Calculated properties

According to r2SCAN+rVV10, a TlCl(110) (Pm-3m)/CuGaS2(110) (I-42d) stack has a work of separation of 0.552 J/m², a shortest distance across of 2.34 Å and an interface dipole of -1.19 eV.
According to r2SCAN+rVV10, a Re(0001) (P63/mmc)/Pr2O2Se(0001) (P-3m1) stack has a shortest distance across of 2.20 Å and an interface dipole of 2.21 eV.